Simulation summary

amorphous ZrO2 capacitor with TiN(001) electrodes, Zr atom (bonded to 5 O at 1.97 to 2.20 Å; 3.4 Å into the amorphous ZrO2 from the electrode's outer plane) in a stack | r²SCAN ΔSCF (remark: atoms' shifts narrowly missed their lab check; one small model of the interface; the stack has a lower, rebuilt form; a final state screened by an electron from the metal, up to 1 eV under the poorly screened one; the oxide's binding energies are probably too high) | shift in Zr 3d core-electron binding energy (CEBE) on going from ZrF4 gas (vacuum-level zero) to the solid (Fermi-level zero): -9.04 eV
slab of orthorhombic Hf0.5Zr0.5O2 between the (001) faces of two tungsten electrodes, Zr atom (bonded to 5 O at 1.90 to 2.10 Å; 3.5 Å into the orthorhombic Hf0.5Zr0.5O2 from the electrode's outer plane that the polarization points away from) in a stack | r²SCAN ΔSCF (remark: atoms' shifts narrowly missed their lab check; one small model of the interface; a final state screened by an electron from the metal, up to 1 eV under the poorly screened one; the oxide's binding energies are probably too high) | shift in Zr 3d core-electron binding energy (CEBE) on going from ZrF4 gas (vacuum-level zero) to the solid (Fermi-level zero): -9.37 eV